Calculated properties

NiC₂N₂S₂ (space group C2/m), N_S× center, cell size N_atoms = 42
functional: rVV10
net spin moment of the cell: 11 μB
largest spin moment on one atom: 1.338 μB

pyrochlore Y₂Mo₂O₇, Sr_Y center, 1 in every 8 substituted
functional: DFT-HSE06
density of states within about 0.4 eV of the Fermi level: 0.017 states/eV per atom
net spin moment of the cell: 15 μB
largest spin moment on one atom: 1.301 μB

A15 Nb₃Au, Zr_Nb center, 1 in every 24 substituted
functional: DFT-HSE06
density of states within about 0.4 eV of the Fermi level: 0.918 states/eV per atom

Sc4AuSeS2 (space group P2/m)
functional: DFT-r2SCAN
density of states within about 0.4 eV of the Fermi level: 0.556 states/eV per atom

Ti₃WSi₈ (space group C222), Ge_Si center (next to 9 Si, 4 Ti and 1 W), 1 in every 16 substituted
functional: DFT-r2SCAN
density of states within about 0.4 eV of the Fermi level: 0.324 states/eV per atom

WMoS2Te2 (space group P2/m)
functional: rVV10
volume: 22.4 Å³ per atom

TiCoPtGa, (100)-oriented slab, ≈10 Å thick, Ga → Pb substitution at the outermost Ga sites
functional: DFT-PBEsol
density of states within about 0.2 eV of the Fermi level: 0.841 states/eV per atom

Li₈Te₃SeO₁₆ (space group P2)
functional: DFT-PBEsol
mean electron effective mass: 0.74 electron masses

In₅As₂Sb₃ (space group Imm2)
functional: PBEsol+D3
remark: doubtful: it includes the strain energy of another functional's geometry
formation energy: -0.12 eV per atom

Ga3AlN3P (space group R3m), C substituting for N, 1 in 12
functional: r2SCAN+D4
substitution energy: 3.06 eV

Zr3S2Se4 (space group C2/m), sheet, 1 layer
functional: TM
electron affinity: 5.12 eV

Ti₂Ru₃RhAl₂ (space group Pmm2), W_Ru center (next to 2 Al, 2 Rh, 4 Ru and 6 Ti), 1 in every 12 substituted
functional: DFT-HSE06
remark: doubtful: the cell isn't fully relaxed
substitution energy: 3.31 eV

MgCu₂SiS₂Se₂(1 1 0) surface (space group Fmm2), slab thickness = 13.8 Å
functional: BEEF-vdW
ionization potential: 5.72 eV

PdAu₃In(1 1 0) surface (space group Cmcm), slab thickness = 8.0 Å
functional: r2SCAN+SOC
work function: 4.76 eV

In₈PAs₆Sb (space group Pmm2), V_In× center (next to 2 As, 1 P and 1 Sb), 32-atom supercell, elemental reference states
functional: DFT-r2SCAN
remark: doubtful
formation energy: 2.95 eV

AgSn₂Se₃ (space group Immm)
functional: DFT-PBEsol
elastic Debye temperature: 217.1 K

VCr(1 1 0) surface (space group Imma), slab thickness = 4.7 Å
functional: DFT (LDA)
work function: 3.86 eV

BiAs₃ (space group R3̄m), V_Bi× center, in the arsenic-rich limit, using a cell of 32 atoms
functional: DFT (LDA)
remark: doubtful: it includes the strain energy of another functional's geometry
formation energy: 1.82 eV

WMo₂Si₆(0 1 0) surface (space group Fmmm), slab thickness = 7.8 Å
functional: DFT (LDA)
remark: doubtful: it includes the strain energy of another functional's geometry
surface energy: 2.65 J/m²

CsLiHgSe2 (space group I-4m2), Mg substituting for Li, 1 in 5
functional: MACE-MPA-0 (machine-learned potential)
substitution energy: 0.10 eV

η-TiNi₃(0001) surface, slab thickness = 18.5 Å
functional: DFT (LDA)
remark: doubtful: it includes the strain energy of another functional's geometry
surface energy: 2.64 J/m²

Y₃AuAl₃Si₂ (space group P31m)
functional: r2SCAN+SOC
density of states within about 0.4 eV of the Fermi level: 0.416 states/eV per atom

RuNi₂Cu (space group P4/mmm)
functional: DFT-PBEsol
formation energy: 0.08 eV per atom

Cs₂TlSb(1 0 0) surface (space group Imm2), slab thickness = 13.8 Å
functional: r2SCAN+D3(BJ)-ATM+SOC
ionization potential: 2.06 eV